DFT results

When the oxygen interstitial (O_i) in the vicinity of the monolayer WS2/a-HfO2 interface (0.1 Å into the monolayer WS2 from interface 1, bonded to 1 S at charge 0, bonded to 1 H + 1 Hf at charge -2) is calculated with r²SCAN+rVV10 (remark: one site in one model; shallow levels aren't counted; the defect moves or rebonds away from this site), the stable charge with the Fermi level at the VBM of monolayer WS2 is 0.00 e and the stable charge with the Fermi level at the CBM of monolayer WS2 is -2 e.